First-principles data

SrInAlGe2 in P3m1, No. 156, Ga on the Al site, site fraction 1/9 by DFT-PBEsol → density of electronic states g(E) within roughly 0.4 eV on either side of the Fermi level 0.153 states/eV per atom
Pd2Te3 in R-3m, No. 166, neutral missing Te atom (6-fold site), 35-atom simulation cell, Pd-rich chemical potentials by DFT (r2SCAN) → defect formation enthalpy ΔH_f 0.99 eV
TiRhPtCu in P-1, No. 2 by r²SCAN+SOC → computed E_gap 0.00 eV
V7Mo2 in C2/m by DFT-PBEsol (remark: without LO-TO splitting) → highest-frequency Γ mode without LO–TO splitting 282 1/cm
(001) IrIn2O6 surface in Pnnm, No. 58, film thickness 8.7 Å by hybrid DFT (HSE06) → computed E_gap 0.00 eV
(101) Mg5Y surface in P4/mmm, No. 123, film thickness 6.7 Å by DFT (LDA) → specific surface energy 0.95 J/m2
GaAlB2P4 in Cm, No. 8 by DFT (r2SCAN) → minimum nearest-neighbour distance 1.976 Å
(001) η-AuSn4 surface in Ccce, No. 68, film thickness 9.8 Å by optB88-vdW → work function 4.42 eV
LaYBi2 in R-3m, (11-20) surface, 4.5 Å film by DFT (r2SCAN) → electron affinity (EA) 3.31 eV
(100) Sr2Cu3O5 surface in Cmmm, No. 65, film thickness 7.8 Å by r²SCAN+D3(BJ) → density of electronic states g(E) within roughly 0.2 eV on either side of the Fermi level 0.722 states/eV per atom
AgTlI2 in I4/mcm, No. 140, neutral Li interstitial defect, 32-atom simulation cell, with respect to the elemental phases by hybrid DFT (HSE06) (remark: doubtful: it includes the strain energy of another functional's geometry) → defect formation enthalpy ΔH_f 0.01 eV
Zr2WSi2 in P4/mbm, neutral Zr vacancy, 30-atom cell, from the pure elements by hybrid DFT (HSE06) (remark: doubtful: it includes the strain energy of another functional's geometry) → defect formation enthalpy ΔH_f 5.12 eV
(11-20) BaTiF6 surface in R-3m, No. 166, film thickness 11.1 Å by DFT-PBEsol → computed E_gap 4.37 eV
(110) half-Heusler MgPdSb surface, film thickness 6.6 Å by DFT (r2SCAN) → work function 4.37 eV
Zr6Pb2O in P4/mnc, No. 128, neutral missing Zr atom (site 1 of 2), supercell of 36 atoms by r²SCAN+rVV10 → density of electronic states g(E) within roughly 0.4 eV on either side of the Fermi level 0.723 states/eV per atom
(10-10) Pb3Sn3S2Se4 surface in P-3m1, No. 164, film thickness 3.6 Å by r²SCAN+rVV10 → ionization potential 4.75 eV
CaPtN in P4_2/mmc, No. 131, neutral N self-interstitial, supercell of 24 atoms by DFT (r2SCAN) → maximum host-atom displacement 0.292 Å
(110) Y2RuCo surface in Fm-3m, No. 225, film thickness 14.1 Å by DFT-PBEsol → average nearest-neighbor distance ⟨d_NN⟩ 2.794 Å, slab thickness between the outermost nuclei 11.85 Å, minimum nearest-neighbour distance 2.658 Å
SrCa3Pd4Cu2Ge6 in Cm, No. 8 by r²SCAN+D3(BJ) → density of electronic states g(E) within roughly 0.4 eV on either side of the Fermi level 0.507 states/eV per atom
ScSb in P6_3/mmc, No. 194, neutral Ar interstitial defect, supercell of 32 atoms by DFT (r2SCAN) → maximum host-atom displacement 0.407 Å
Hf2TiSe4Te2, neutral missing Te atom (next to 1 Hf and 2 Ti) in a sheet, supercell of 27 atoms by optB88-vdW (remark: doubtful) → work function 5.07 eV
CsMg4P2As in P4/mmm, Ge substituting for As, 1 in 4 by MACE-MPA-0 (machine-learned potential) → substitution energy 1.27 eV
CaRuSn in P4/nmm, No. 129 by hybrid DFT (HSE06) (remark: doubtful: it includes the strain energy of another functional's geometry) → ΔE_f -0.47 eV atom⁻¹
Rh3Al in I4/mmm, No. 139 by BEEF-vdW → density of electronic states g(E) within roughly 0.2 eV on either side of the Fermi level 0.884 states/eV per atom, average Fermi velocity 2.112 10⁵ m/s